Calculated properties

| Compound | Symmetry | System | Theory | Remark | Result | experiment |
|---|---|---|---|---|---|---|
| orthorhombic PtW | Pmma | (001)-oriented surface, 5.0-Å-thick slab | DFT (r2SCAN) | - | calculated bandgap energy 0.00 eV | - |
| zinc-blende aluminum nitride | - | (110)-oriented surface, 9.3-Å-thick slab | PBE0@PBE | - | calculated bandgap energy 4.65 eV | bulk AlN (zinc blende, F-43m): band gap = 5.34 eV (indirect) |
| CoPt3Si4 | Pm | neutral Si interstitial, 32-atom cell | DFT (PBE) | - | max. displacement of host atoms 2.062 Å | - |
| GeBi2Te4 | - | neutral Ge vacancy in a sheet, 28-atom cell | DFT (PBEsol) | doubtful | work function 5.26 eV | - |
| trigonal ordered Mg0.5Zn0.5O | P3m1 | N dopant on an O site (next to 3 Mg and 1 Zn), doped with 16.7% nitrogen and biaxially strained by +0.8% in the (0001) plane | PBE+D3 | - | total spin moment per cell 1 μB; largest atomic spin magnetic moment 0.664 μB | - |
| Heusler LiAg2Sn | Fm-3m | Hf substituting for Sn, 1 in 8 | DFT (PBEsol) | - | density of states within about 0.4 eV of the Fermi energy 0.290 states/eV per atom | - |
| orthorhombic CaSrSi | Pnma | (001)-oriented surface, 9.1-Å-thick slab | DFT (PBE) | - | surface formation energy 0.62 J/m2 | - |
| Ga2CO | P3m1 | neutral Li interstitial, 36-atom cell | DFT (PBEsol) | - | density of states within about 0.4 eV of the Fermi energy 0.095 states/eV per atom | - |